DFT results

TaMo7 (P4/mmm), neutral Mo vacancy (site 3 of 4), 32-atom cell, Ta-rich / r2SCAN meta-GGA / defect formation energy: 3.62 eV
tetragonal Hf2MoGa5 (I4/mmm, tetragonal), V(Ga)^0 defect (next to 8 Ga and 4 Hf), 32-atom cell, chemical potentials of the pure elements / DFT (PBEsol) / defect formation energy: 0.58 eV
hexagonal Y4ZnN3 (P6_3/mmc, hexagonal), V(Y)^0 defect (6-fold site), 48-atom cell, chemical potentials of the pure elements / BEEF-vdW (remark: doubtful: it includes the strain energy of another functional's geometry) / defect formation energy: 4.15 eV
LaCu5 (F-43m), neutral Cu vacancy (6-fold site), 24-atom cell, La-rich / SevenNet-l3i5 (machine-learned potential) / defect formation energy: 0.50 eV
orthorhombic TaWSe3Te (Imm2, orthorhombic), Se(Te)^0 defect, 24-atom cell, chemical potentials of the pure elements / r2SCAN meta-GGA (remark: doubtful: it includes the strain energy of another functional's geometry) / defect formation energy: -0.79 eV
monoclinic In2GaN3 (Cc, monoclinic), O(i)^0 defect, 36-atom cell, chemical potentials of the pure elements / MACE-MPA-0 (machine-learned potential) / defect formation energy: 0.46 eV
hexagonal Ti5P3 (P6_3/mcm, hexagonal), V(Ti)^0 defect (5-fold site), supercell size: 32 atoms, chemical potential limit: P-rich / TM (remark: doubtful: it includes the strain energy of another functional's geometry) / defect formation energy: 0.65 eV
monoclinic ordered Zr0.25Ti0.75Si0.875Ge0.125 (Cm, monoclinic), Zr(Ti)^0 defect (site 5 of 5), 32-atom cell, chemical potentials of the pure elements / r2SCAN+SOC (remark: doubtful: it includes the strain energy of another functional's geometry) / defect formation energy: -0.37 eV
NaPdPS4 (Fmmm), neutral Pd interstitial, 28-atom cell, from the pure elements / WC (remark: doubtful: it includes the strain energy of another functional's geometry) / defect formation energy: 0.96 eV
rhombohedral CdS (R3m, rhombohedral), V(S)^0 defect (site 3 of 4), supercell size: 32 atoms, chemical potential limit: Cd-rich / DFT (PBEsol) / defect formation energy: 1.48 eV
tetragonal ordered CdS0.2Te0.8 (I-4m2, tetragonal), Te(i)^0 defect, 30-atom cell, chemical potentials of the pure elements / HSE06 hybrid DFT (remark: doubtful: it includes the strain energy of another functional's geometry) / defect formation energy: 1.90 eV
orthorhombic Hf2ZrIrAu2Al3 (Amm2, orthorhombic), Hf(Al)^0 defect (site 2 of 2), 36-atom cell, chemical potentials of the pure elements / OFR2 (remark: doubtful: it includes the strain energy of another functional's geometry) / defect formation energy: 1.02 eV
rhombohedral HgB2SnO6 (R-3, rhombohedral), V(O)^0 defect, 40-atom cell, chemical potentials of the pure elements / HSE06 hybrid DFT (remark: doubtful: it includes the strain energy of another functional's geometry) / defect formation energy: 5.01 eV
NiRe2O8 (P-3m1), neutral Re vacancy, 33-atom cell, from the pure elements / rVV10 / defect formation energy: 12.22 eV
HfSSe, Se(Hf)^0 defect (next to 2 S and 4 Se) in a sheet, 36-atom cell, chemical potentials of the pure elements / DFT-LDA (remark: doubtful: it includes the strain energy of another functional's geometry) / defect formation energy: 5.28 eV
monoclinic HfMoSb4 (Cm, monoclinic), V(Sb)^0 defect (next to 1 Hf, 2 Mo and 3 Sb), 48-atom cell, chemical potentials of the pure elements / r2SCAN-L (remark: doubtful: it includes the strain energy of another functional's geometry) / defect formation energy: 1.79 eV
monoclinic RbTi5Se8 (C2/m, monoclinic), V(Se)^0 defect (site 3 of 4), 28-atom cell, chemical potentials of the pure elements / DFT-LDA (remark: doubtful: it includes the strain energy of another functional's geometry) / defect formation energy: 3.42 eV
Sc4Sb3Te (Cmmm), neutral B interstitial, 32-atom cell, from the pure elements / r2SCAN meta-GGA / defect formation energy: 2.63 eV
cubic AmO2 (Fm-3m, cubic), V(O)^0 defect, supercell size: 24 atoms, chemical potential limit: Am-rich / DFT (PBEsol) / defect formation energy: -1.83 eV
tetragonal LaRh4Ge2 (P4_2/mnm, tetragonal), V(Rh)^0 defect, 28-atom cell, chemical potentials of the pure elements / DFT (PBEsol) / defect formation energy: 1.99 eV
Ti4MoC4N (R-3m), neutral Ti-on-Mo antisite, 40-atom cell, from the pure elements / DFT (PBEsol) / defect formation energy: -1.94 eV
tetragonal ordered Ba0.5Ca0.5TaO3 (P4/mmm, tetragonal), V(O)^0 defect (6-fold site), 30-atom cell, chemical potentials of the pure elements / SevenNet-l3i5 (machine-learned potential) (remark: doubtful: a label or description may not fit the structure that was computed) / defect formation energy: 5.99 eV
Sc4Ru3Ga (R-3m), neutral Sc vacancy (next to 1 Ga, 7 Ru and 6 Sc), 32-atom cell, from the pure elements / MACE-MPA-0 (machine-learned potential) / defect formation energy: 2.23 eV
rhombohedral ordered Hg0.5Zn0.5S0.5Se0.5 (R3m, rhombohedral), V(Zn)^0 defect, 28-atom cell, chemical potentials of the pure elements / r2SCAN meta-GGA / defect formation energy: 2.83 eV
hexagonal MoP (P6_3/mmc, hexagonal), Mo(P)^0 defect, biaxially strained by +1% in the (0001) plane, supercell of 36 atoms, phosphorus-rich / DFT (PBEsol) / defect formation energy: 6.41 eV
fluorite PuO2, H(i)^0 defect, supercell size: 24 atoms, chemical potential limit: O-rich / MACE-MPA-0 (machine-learned potential) / defect formation energy: 1.07 eV
monoclinic PtAu3 (C2/m, monoclinic), V(Pt)^0 defect, supercell size: 32 atoms, chemical potential limit: Pt-rich / HSE06 hybrid DFT (remark: doubtful: it includes the strain energy of another functional's geometry) / defect formation energy: 0.71 eV
triclinic Rb4CuSi2O7 (P-1, triclinic), Rb(i)^0 defect, 28-atom cell, chemical potentials of the pure elements / HSE06 hybrid DFT (remark: doubtful: it includes the strain energy of another functional's geometry) / defect formation energy: 0.45 eV
trigonal MgScGa (P31m, trigonal), V(Mg)^0 defect, 27-atom cell, chemical potentials of the pure elements / DFT (PBEsol) / defect formation energy: 1.56 eV
Zr2Ti3C5 (R-3m), neutral C vacancy (site 2 of 3), 40-atom cell, from the pure elements / DFT (PBEsol) / defect formation energy: 1.00 eV
tetragonal La2Zn3InAl4 (P-4m2, tetragonal), In(La)^0 defect, 30-atom cell, chemical potentials of the pure elements / DFT-LDA (remark: doubtful: it includes the strain energy of another functional's geometry) / defect formation energy: 3.43 eV
triclinic YRuAl11 (P-1, triclinic), V(Al)^0 defect (next to 8 Al and 2 Ru), 26-atom cell, chemical potentials of the pure elements / r2SCAN meta-GGA / defect formation energy: 0.49 eV